Simulation summary

PtTaSi (No. 189) was studied in DFT-r2SCAN, where its λ at the reflectance dip equals 550 nm and its reflectivity at the dip wavelength equals 45 %.

Within DFT-r2SCAN, PtRu2Ni (No. 51) is found to have a (ρλ)_max (worst transport axis) of 16.5 ×10⁻¹⁶ Ω m².

Within DFT-r2SCAN, Pt5NpSi (No. 123) is found to have a modulus of the Np atomic spin moment with SO coupling of 2.85 Bohr magnetons.

Within r2SCAN+U, γ-cobalt(II) orthosilicate is found to have an electric field gradient Vzz at O of 8.03 ×10²¹ V/m², an asymmetry parameter of the electric field gradient at O of 0.01, a magnitude of the O quadrupole coupling constant of 4.97 MHz and a maximum oxygen nuclear quadrupole resonance (NQR) frequency of 1.49 MHz.

Within DFT-HSE06, AcY2K3O6 (No. 12) is found to have a calculated direct band gap of 5.17 eV, a calculated band gap including spin-orbit coupling of 4.74 eV and a calculated spin-orbit-corrected direct band-gap energy of 4.95 eV.

Within r2SCAN+rVV10 shifted to the HSE06 gap, CsTlPb2Cl6 (Amm2) is found to have a zero-frequency electronic refractive index of 1.96, a high-frequency dielectric constant ε∞ of 3.86, a RI at 589 nm of 2.04, a Δn (long-wavelength limit) of 0.040, a birefringence value (Δn) at λ = 589 nm of 0.055 and an Abbe number of 15.

Ga3AgCu4La2 (No. 115) was studied in DFT-r2SCAN, where its hyperbolic window width equals 0.00 eV and its mean interband ε″ (800–2500 nm) equals 41.

Within r2SCAN+U, CoNaHP2O7 (No. 1) is found to have a convex hull distance ΔE_hull of 0.0 meV/atom and a ρ_calc of 3.31 g/cm³.